At the PBEsol on HSE06 geometries level, Co on Ti's site in anatase TiO2 (space group I41/amd) (charge -2, spin 3/2, about C2 symmetry, nucleus: Ti with 6 O at 1.83 to 2.00 Å, 3.76 Å from the atom with the most spin, mean of 2 alike) (remark: not checked against measurements; another electronic state than HSE06's) shows a nuclear quadrupole coupling constant CQ of ⁴⁷Ti of -22.8 MHz.

According to DD-PBE0 on HSE06 geometries, La at the Hf position paired with Ti at the Hf position in ZrHfO₄ (space group Pc) (polar orthorhombic phase, Hf and Zr in alternate (001) planes, charge 0, spin 1/2, about C1 symmetry, nucleus: Ti with 7 O at 1.86 to 2.40 Å, part of the defect, 2.16 Å from the atom with the most spin) (remark: not checked against measurements; a lower, rearranged state exists) has a nuclear quadrupole coupling constant CQ of ⁴⁷Ti of 38.8 MHz.

At the PBEsol on HSE06 geometries level, Sc at the Al position paired with Ti at the Al position in AlN (charge 0, spin 1/2, about Cs symmetry, nucleus: Ti with 4 N at 1.96 to 2.04 Å, part of the defect and with the most spin) (remark: not checked against measurements) shows a nuclear quadrupole coupling constant CQ of ⁴⁷Ti of -26.5 MHz.

According to r²SCAN on HSE06 geometries, Ti at the In position paired with Zn at the In position in bixbyite In₂O₃ (charge +1, spin 1/2, on the In site with 6 O at a mean 2.19 Å and the In site with 6 O at a mean 2.19 Å, about C1 symmetry, nucleus: Ti with 6 O at 1.88 to 2.16 Å, part of the defect, 5.7 Å from the atom with the most spin) (remark: not checked against measurements; a lower, rearranged state exists) has a nuclear quadrupole coupling constant CQ of ⁴⁷Ti of -23.4 MHz.